Calculated properties

formula; symmetry; case; functional; remark; result
TeSe3O; #1; small hole polaron; r²SCAN+rVV10; no self-trapped carrier was found; self-trapping energy E_ST 0.00 eV
P2TeS8; C2/m; -; r²SCAN+rVV10; -; "exfoliation energy 9.2 meV/Å^2; exfoliation energy per atom 45 meV atom⁻¹; exfoliation energy E_exf referenced to a more stable stacking sequence 11.9 meV/Å^2; monolayer ionization potential 6.02 eV"